At the r2SCAN meta-GGA level, Fe$_4$Ni$_3$Pd$_2$Pt [No. 99] shows a calculated bandgap energy of 0.00 eV.

At the HSE03 level, Ti$_4$W$_5$ [No. 164] shows a calculated bandgap energy of 0.00 eV.

At the HSE06 hybrid DFT level, MgHgZn2Te4 [Amm2] (+2% biaxial strain in the (010) plane, other dimensions held) shows a calculated bandgap energy of 1.20 eV.

According to M06-SX, Ge$_2$SiSn [No. 38] has a calculated bandgap energy of 0.52 eV.